We ran DFT-r2SCAN on RuSi (Pm-3m) (in shear on (110) along [1-10], other stresses relaxed) (remark: not checked against measurements; in r2SCAN an instability sets in before the peak) and found that its engineering shear strain γ at the ideal shear strength is 15.9 %. When cubic CdSe (#216) (in shear on (111) along [1-10], other stresses relaxed) is calculated with RPBE (remark: not checked against measurements), the engineering shear strain γ at the ideal shear strength is 36.9 %. When hexagonal Be (#194) (in shear on (0001) along [2-1-10], other stresses relaxed) is calculated with RPBE (remark: not checked against measurements), the engineering shear strain γ at the ideal shear strength is 17.5 %. We ran DFT-r2SCAN on cubic ZnTe (#216) (in shear on (111) along [11-2], other stresses relaxed) (remark: not checked against measurements; another distortion may set in much earlier) and found that its engineering shear strain γ at the ideal shear strength is 56 %.